Computed values

ordered AlAs0.5Sb0.5 (11-20) surface [R3m], 10.5 Å slab by PBE → ionization potential 4.97 eV
cotunnite (PbCl2) [Pnma], (010) surface, 4.5 Å film by HSE06@PBE → ionization potential 7.83 eV
Li2MgPb [P63/mmc], neutral Mg-site vacancy (VMg), supercell size: 24 atoms by PBE+D3 (remark: doubtful: the moment doesn't fit the electron count, so bands are partly filled on this k-mesh) → net spin moment of the cell 0.704 μB, largest spin moment on one atom 0.085 μB
Al12AgAu3 [Im-3m] by WC → computed band gap 0.00 eV